Cu2MnSe3SnTe [Cm]
functional: r²SCAN+rVV10
absolute value of the spin moment μS at the Mn site (SOC included): 4.23 Bohr magnetons